DFT (r2SCAN) predicts that Y₂CN₂O₂ (No. 194) (+2.25% [0001] uniaxial strain) has a lowest zone-center optical phonon frequency (negative if imaginary) of 30.59 cm^-1, an average ε∞ of 3.796, a n∞ (orientational average) of 1.948 and an optical birefringence (extraordinary minus ordinary) of 0.278.
DFT (PBEsol) gives LaAuCuGa (R3m) a lowest zone-center optical phonon frequency (negative if imaginary) of 79.11 cm^-1, a phonon-limited in-plane resistivity ρab at 300 K of 45.27 uOhm cm, a phonon-limited resistivity along the c axis at 300 K of 161.1 uOhm cm, an electron-phonon interaction constant lambda of 1.022 and an electronic mean free path at T = 300 K of 3.256 nm.
MACE-MPA-0 (machine-learned potential) predicts that Ti2Te (P63/mmc) (on the lattice of Pt2Te) has a lowest zone-center optical phonon frequency (negative if imaginary) of 43.27 cm^-1.
DFT (PBEsol) gives ThCr2Si2-type SrRh₂As₂ (+2.4% [001] uniaxial strain) a lowest zone-center optical phonon frequency (negative if imaginary) of 95.22 cm^-1.